{"formula": "F-43m GaSb(110) on R-3m RbHoSe2(10-14)", "xc": "r2SCAN+rVV10", "work of separation per unit area [J/m2]": 0.396, "minimum atom–atom distance between film and substrate [Å]": 2.54, "interface dipole Δ [eV]": 0.846}
{"formula": "cubic Si(110) covered by ilmenite-type CaSnO3(01-12)", "xc": "r2SCAN+rVV10", "work of separation per unit area [J/m2]": 1.85, "minimum atom–atom distance between film and substrate [Å]": 1.62, "interface dipole Δ [eV]": -2.12}